Formula; Space group; Case; Method; Theoretical band gap [eV]
(11-20) ordered In0.75Ga0.25P0.25Sb0.75 surface; R3m; slab thickness = 8.8 Å; HISS; 1.63
Rh3BaGe2; P6/mmm; -; MS-B86bl; 0.00
MoAl; P4/nmm; (100) surface, 6.4 Å film; HSEsol; 0.00
Ni6CoZr; P4/mmm; -; PBEsol+DMFT; 0.00